First-principles data

Q: What does LAK give for beta-Ta2H (crystal structure from r²SCAN, cell edges a, b, c in order of increasing length)?
A: The Fermi velocity averaged over the Fermi surface is 6.66 ×10⁵ m/s.

Q: What does rev-vdW-DF2 give for the cyclo-CH2CH2CH2CH2CH2CH2CHCH adsorption structure on Ru(0001)?
A: The adsorption zero-point energy difference, adsorbed minus free state is -0.07 eV, the q_ads (Bader) is -0.26 e, the Δφ on adsorption at 1.02 nm² per adsorbate is -1.11 eV and the upper end of the adsorbate's harmonic vibrational spectrum is 2971 1/cm.

Q: What does rev-vdW-DF2//r²SCAN+rVV10 give for the reaction Al* + 3 F* + HCOOH(g) → Al vacancy + AlF2(HCOO)(g) + HF(g) at a top Al atom (originally bonded to 3 F and 3 O) on fluorinated α-Al2O3(0001), with 10.2 F per nm² (in a rebuilt form of the surface, 1.37 nm² cell) (remark: r2SCAN+rVV10 missed its lab check on which materials etch; the starting site has a lower form; the surface has many rebuilt forms, and lower ones may exist)?
A: The total reaction energy per atom removed is 3.76 eV.

Task: estimate the transition-state theory on r²SCAN+rVV10 result for MoF6 adsorbed on pristine TiN(100) (surface cell area 1.16 nm², p = 10 Pa) (remark: not checked against measurements; a structure isn't fully relaxed).
Answer: log10 θ_eq of the intact molecule at 250 °C, neglecting reactions 0.0

Q: What does transition-state theory on HSE06-D3(BJ)//r²SCAN+rVV10 give for the reaction [C2H3O2]* + Hf(OiPr)4 → OiPr* + [C2H3O2]Hf(OiPr)3 (Hf(OiPr)4 = tetraisopropoxohafnium) at a full inhibitor layer of acetic acid (bound by AcOH + OH* → C2H3O2* + H2O; 3.4 per nm²), less one molecule per cell, on amorphous SiO2 with 4.1 OH per nm² (1.45 nm² cell, gas at 10 Pa) (remark: not checked against measurements; an unconfirmed saddle; one patch of a glass that a learned potential made; the slab has a lower form; with estimated vibrations)?
A: The log10 of the site-normalised net rate (s⁻¹) at 150 °C, parallel reactions not considered is 2.0, the log10 of the site-normalised net rate (s⁻¹) at 250 °C, parallel reactions not considered is 1.4 and the log10 of the site-normalised net rate (s⁻¹) at 350 °C, parallel reactions not considered is 0.4.

Q: What does PBEsol (partly with r²SCAN force constants) + T-matrix and Boltzmann transport give for Br on As's site in zinc-blende GaAs (charge +2, no free-carrier scattering) (remark: the same calculation in r2SCAN missed its lab check on dopants that give free carriers; the defect's scattering is probably a little low)?
A: The defect concentration giving Δκ_L/κ_L,0 = −10% at room temperature is 1.2e+19 cm^-3 and the defect concentration giving Δκ_L/κ_L,0 = −50% at room temperature is 1.8e+20 cm^-3.

Task: estimate the transition-state theory on CCSD(T)//PBE0-D3(BJ) result for the gas-phase reaction Ir(EtCp)(chd) + NH3 → Ir(NH2)(chd) + EtCpH (chd: 1,3-cyclohexadiene) (remark: not checked against measurements; the saddle lies below the separated products; the barrier from the reactants' complex may be much higher).
Answer: log10 of the effective first-order rate constant in s⁻¹ for 100 Pa of coreactant at 200 °C -16.7, log10 of the effective first-order rate constant in s⁻¹ for 100 Pa of coreactant at 300 °C -13.4 and log10 of the effective first-order rate constant in s⁻¹ for 100 Pa of coreactant at 400 °C -11.1

Q: What does transition-state theory on rev-vdW-DF2//r²SCAN+rVV10 give for bis(acetylacetonato)dioxomolybdenum adsorbed on a full inhibitor layer of acetylacetone (enol) (bound by Hacac + NH2* → C5H7O2* + NH3; 3.4 per nm²), less one molecule per cell, on amorphous Si3N4 surface with 4.3 NH2 nm⁻² and 4.3 NH nm⁻² (1.16 nm² of surface per supercell) (remark: not checked against measurements; crowded by its periodic images; one patch of a glass that a learned potential made; the slab has a lower form; with estimated vibrations)?
A: The E_a(molecular desorption, 250 °C) in the Arrhenius rate law is 0.85 eV, the log10(k_des/s⁻¹) for molecular desorption at 150 °C is 8.4, the log10(k_des/s⁻¹) for molecular desorption at 250 °C is 10.4 and the log10(k_des/s⁻¹) for molecular desorption at 350 °C is 11.7.

Q: What does r²SCAN give for an O atom (bonded to 2 In, 1 Ga and 1 Zn; 2.91 Å from the defect) at interstitial H (charge -1; as H on metal; nearest metals Zn at 1.7 Å, Zn at 1.8 Å, In at 2.1 Å, In at 3.1 Å and In at 3.3 Å) in amorphous In-Ga-Zn oxide (In:Ga:Zn = 2:1:1) (remark: such values missed their lab check; a learned potential made the glass; usually not the lowest form at this charge)?
A: The C_Q (e²qQ/h) of ¹⁷O is 2.31 MHz and the asymmetry parameter η of the electric field gradient tensor is 0.56.

Q: What does HSE06 (partly with r²SCAN force constants) + T-matrix and Boltzmann transport give for the point defect Sr_Si in beta-SiC (q = +2, S = 2/2, without phonon–carrier scattering, n_def = 1×10²⁰ cm⁻³) (remark: the same calculation in r2SCAN missed its lab check on dopants that give free carriers; the defect's scattering is probably a little low; leaves out scattering by the defect's spin or reorientation; may not be converged in the phonon mesh; from a small supercell, whose images affect the defect strongly)?
A: The lattice thermal conductivity reduction at room temperature is 67 % and the increase in inverse thermal conductivity at room temperature is 3.8 m K/kW.

Task: estimate the r²SCAN + T-matrix and Boltzmann transport result for the point defect Pt_Ge in Ge (1 × 10²⁰ neutral defects per cubic centimeter) (remark: this method missed its lab check; rough, as its electronic state depends on the k-points).
Answer: lattice thermal conductivity reduction at room temperature 72 % and increase in inverse thermal conductivity at room temperature 43 m K/kW

Q: What does r²SCAN on HSE06 geometries give for the (Va_Si–Va_Ge) defect complex in zinc-blende Si0.5Ge0.5 [F-43m] (an ordered alloy, charge -2, spin 1, about Cs symmetry, nucleus: Si with 4 Ge at 2.40 to 2.42 Å, 2.42 Å from the atom with the most spin, mean of 2 alike)?
A: The local spin population from Voronoi analysis is 0.045 electrons.

Task: estimate the r²SCAN+rVV10 result for polar orthorhombic (Pca21) HfO2 with Sc on 12.5% of the cation sites and compensating vacancies on 3.12% of the O sites (σ = 0, Hf28Sc4O62 SQS (one configuration), lowest path found for P reversal of 32 f.u., no constraint on the path).
Answer: volume per cation at the transition state 32.75 Å^3 and calculated band gap (at the transition state) 4.8 eV

Task: estimate the LC-ωPBE-D3(BJ)/SMD//B3LYP-D4 with no outer waters result for the displacement of 2 H2O from [Cu(H2O)6]²⁺(aq) by CH3S⁻(aq) to form [Cu(CH3S)(H2O)4]⁺(aq) (ligand, in any protonation state: methanethiolate) (remark: the same calculation in ωB97M-V/SMD missed its lab check; the method's mean absolute error on like measurements is 8.8 log units).
Answer: log10 of the complex formation constant at 25 °C 24.9

Task: estimate the RPBE-D3//r²SCAN+rVV10 result for acetylacetone (enol) adsorbed on bare rutile TiO2(110) (coverage 0.87 per nm², reacted: split into C5H7O2 (on Ti) and H (on O), 1 O-H bond opened) (remark: depends on the slab's thickness; other products may be lower).
Answer: reactive chemisorption energy, gas-phase reference (negative = exothermic) -1.68 eV

Q: What does LAK on r²SCAN geometries give for an In atom (bonded to 5 O; 3.94 Å from the defect) at interstitial H (charge +1; as a hydroxyl; nearest metals Zn at 2.4 Å, Zn at 2.4 Å, In at 2.5 Å, Ga at 2.6 Å and Ga at 2.9 Å) in melt-quenched amorphous InGaZnO4 (quench rate 3 K/ps) (remark: such values missed their lab check, which had only other elements; a learned potential made the glass; includes a lasting rearrangement of the glass)?
A: The C_Q(¹¹⁵In) is -146 MHz.

Q: What does transition-state theory on RPBE give for a single Mo adatom at an A step (with a square microfacet) of Co(0001) (remark: the same calculation in r2SCAN+rVV10 missed its lab check on barriers; functionals disagree on its spin)?
A: The periphery-diffusion hopping rate per path along the foot of the step at 25 °C is 5600 s⁻¹, the periphery-diffusion hopping rate per path along the foot of the step at 100 °C is 330000 s⁻¹, the periphery-diffusion hopping rate per path along the foot of the step at 250 °C is 3.4e+07 s⁻¹ and the periphery-diffusion hopping rate per path along the foot of the step at 400 °C is 4.5e+08 s⁻¹.

Q: What does HSE06 on r²SCAN geometries give for an O atom (of a hydroxyl; neighbours Zn at 1.93 Å (which has 4 O), Zn at 2.00 Å (4 O); H at 0.973 Å; 0.97 Å from the defect) at interstitial H (charge -1; as a hydroxyl; nearest metals Zn at 2.5 Å, Zn at 2.7 Å, Zn at 2.8 Å, Ga at 2.9 Å and Ga at 3.0 Å) in amorphous ternary oxide containing gallium and zinc in a mole ratio of 1 to 2 (remark: such values missed their lab check; a learned potential made the glass; it may ionize in a larger cell; metals trap two of the electrons, and in HSE06 such forms are almost never as stable as charge +1; the sign means little, as η is near 1)?
A: The C_Q (e²qQ/h) of ¹⁷O is 6.72 MHz and the asymmetry parameter η of the electric field gradient tensor is 0.96.

Task: estimate the r²SCAN+rVV10 result for Sn(NMe2)4 adsorbed on bare W(110) (coverage 0.88 × 10¹⁴ cm⁻², molecular state) (remark: this method missed its lab check; at best metastable, as a reacted form is lower in r2SCAN+rVV10).
Answer: binding energy to the surface (negative if bound) -3.73 eV

Q: What does optB86b-vdW on r²SCAN geometries give for the point defect Si_Al in TiAl3 [I4/mmm] (lowest-energy inequivalent site, rich limits bounded by the elemental phases or spontaneous vacancy formation, competing compounds not considered) (remark: not checked against measurements)?
A: The defect formation energy of dissolved Si, Ti-rich chemical potentials, bulk Si reference is -0.77 eV and the defect formation energy of dissolved Si, Al-rich chemical potentials, bulk Si reference is -0.23 eV.

Task: estimate the ωB97X-D3(BJ) result for gaseous BH(NEt2)⁺ (singlet, cation of: (diethylamido)hydridoboron).
Answer: B Hirshfeld charge 0.42 e, charge from Hirshfeld population analysis on the lone H bound to the central B 0.05 e and q_Hirshfeld(NEt2) 0.52 e

Task: estimate the scalar-relativistic Hartree-Fock result for an isolated pair of neutral Mg and Lu atoms (lowest electronic state found, relative to the separate atoms) (remark: not checked against measurements).
Answer: E_int at R = 0.25 Å 8129.4 eV, E_int at R = 0.3 Å 5181.4 eV, E_int at R = 0.35 Å 3429.7 eV, E_int at R = 0.4 Å 2370.0 eV, E_int at R = 0.45 Å 1692.7 eV and E_int at R = 0.5 Å 1232.7 eV

Task: estimate the r²SCAN result for a Ga atom (with a share of the trapped electrons; neighbours O at 1.84, 1.95 and 1.95 Å; nearest metal Ga at 2.41 Å; 2.42 Å from the defect) at interstitial H (charge -1; as a hydroxyl; nearest metals Ga at 2.3 Å, Ga at 2.4 Å, Ga at 2.4 Å, Ga at 2.9 Å and Ga at 3.0 Å) in amorphous ternary oxide containing gallium and zinc in a mole ratio of 5 to 1 (remark: such values missed their lab check; a learned potential made the glass; metals trap two of the electrons, and in HSE06 such forms are almost never as stable as charge +1).
Answer: ⁷¹Ga quadrupolar coupling constant C_Q -24.2 MHz and asymmetry parameter η of the electric field gradient tensor 0.86

Task: estimate the HSE06 ΔSCF on r²SCAN geometries result for a Ga atom (neighbours O at 1.83, 1.83 and 1.85 Å; H at 1.64 Å; nearest metal In at 3.09 Å; 1.64 Å from the defect) at an O vacancy holding one H (charge +1; as H on metal; the missing O was bonded to 1 In, 1 Ga and 1 Zn; nearest metals Ga at 1.7 Å, Zn at 1.9 Å, In at 2.9 Å, Zn at 3.5 Å and Ga at 3.5 Å) in amorphous InGaZnO_x (In/Ga/Zn molar ratio 1/2/1) (remark: not checked against measurements; a learned potential made the glass; includes a lasting rearrangement of the glass; without the cell's charged background, about 0.2 eV higher per unit of positive charge).
Answer: XPS chemical shift ΔE_b of the Ga 2p level relative to its mean in the defect-free film -0.02 eV

Q: What does r²SCAN-D4//ωB97X-D3(BJ) give for the gas-phase ligand exchange Cu(dmap)2 + Si2H6 → CuH(dmap) + CH3N(CH3)CH2CH(CH3)OSiH2SiH3 (dmap: 1-dimethylamino-2-propoxide) (remark: not checked against measurements)?
A: The molar reaction enthalpy Δ_rH at T = 298 K is 61.2 kJ/mol.

Q: What does r²SCAN give for Ti2Rh [I4/mmm]?
A: The lattice parameter a is 3.0495 angstrom and the cell parameter along the c axis is 9.8109 angstrom.
In the lab, it shows a = 3.078, c = 9.882 Å (MoSi2 type).

Q: What does r²SCAN+rVV10 give for a free-standing (011) slab of polar orthorhombic (Pca21) HfO2 with 8 cation layers (c-axis polarization, substitution of 2 Cl for one O on both sides of the slab (1 per side, cell area 37 Å²)) (remark: not checked against measurements; it may have no barrier to the lower form; only metastable)?
A: The eff. coordination no., cation layer 7 from the positive-polarization side is 6.7 and the eff. coordination no., cation layer 8 from the positive-polarization side is 5.8.

Task: estimate the r²SCAN+rVV10 result for wurtzite AlN with B on 16.7% of the cation sites and Lu on 16.7% of the cation sites (stress-free, one quasi-random Al32B8Lu8N48 cell, single domain).
Answer: electronic (clamped-ion) part of the piezoelectric coefficient e33 -0.49 C/m², e33^int 2.11 C/m² and elastic stiffness coefficient C33, clamped-ion contribution 438 GPa

Q: What does harmonic transition-state theory on optB88-vdW//rev-vdW-DF2 give for the elementary step Al(CH3CH(CH2)CH3)(CH3)* → Al(CH3)* + CH3CH(CH2)CH3* over γ-TiAl(110) with Al termination (remark: the same calculation in rev-vdW-DF2 missed its lab check on barriers; no saddle, as the path falls straight to the products)?
A: The log10 k_fwd (s⁻¹) at 200 °C is 12.4, the log10 k_fwd (s⁻¹) at 300 °C is 12.5, the log10 k_fwd (s⁻¹) at 400 °C is 12.5 and the log10 of the backward rate constant in site⁻¹ s⁻¹ at 300 °C and unit coverages is 10.5.

Q: What does LAK on r²SCAN geometries give for a Zn atom (neighbours O at 1.98, 2.00 and 2.12 Å; H at 1.60 Å; nearest metal Ga at 2.85 Å; 1.6 Å from the defect) at an O vacancy holding one H (charge +1; as H on metal; the missing O was bonded to 2 In, 1 Ga and 1 Zn; nearest metals Zn at 1.9 Å, In at 2.2 Å, Ga at 2.4 Å, In at 2.6 Å and Zn at 3.1 Å) in amorphous In-Ga-Zn oxide (In:Ga:Zn = 2:1:2) (remark: such values missed their lab check; a learned potential made the glass)?
A: The C_Q (e²qQ/h) of ⁶⁷Zn is 28.4 MHz and the asymmetry parameter η of the electric field gradient tensor is 0.61.

Q: What does r²SCAN give for Pt–Al vacancy pair in Pt2Al3 [P-3m1] (remark: not checked against measurements; a lower path may exist)?
A: The migration volume ΔV_m along [001] is -7.1 Å^3 and the magnitude of the imaginary frequency at the saddle point along c is 1.5 THz.

Q: What does PBEsol give for (Zn, Zr)-codoped w-AlN with Zn on 25% and Zr on 25% of cation sites (0 GPa, Al24Zn12Zr12N48 quasirandom supercell, single configuration, one polar domain) (remark: not checked against measurements)?
A: The C11 is 263 GPa, the C12 is 139 GPa, the C13 is 123 GPa, the C33 is 191 GPa and the C44 is 79 GPa.